Computed values

crystal & symmetry & theory & result & observed \\
\hline
beryllium zeolitic imidazolate framework with chlorine in the 2-position and nitrogen in the 4,5-positions & - & PBE-D3 & elastic stiffness under uniform volumetric strain 16.8 GPa; refractive index n 1.361; static dielectric constant 2.08 & - \\
TlAlO2 & Ima2 & DFT-r2SCAN & net magnetization 0.0 μB/atom & - \\
UPt3 & Pm-3m & DFT-r2SCAN & largest site-resolved magnetic moment 2.00 μB; J$_s$ 0.35 T; magnitude of the spin polarisation P at the Fermi energy 93 %; lowest energy among non-FM spin configurations, referenced to FM 17 meV per magnetic atom & UPt3 (P63/mmc): ordered moment 0.02 μB (for U, neutron diffraction) \\
orthorhombic Cs$_3$NaO$_8$W$_2$ & Pmn2$_1$, orthorhombic & DFT-r2SCAN & average volume per atom 21 Å³ per atom & - \\